Computed values

[DFT-HSE06] GeS, sheet: conduction band minimum below the vacuum level = 3.09 eV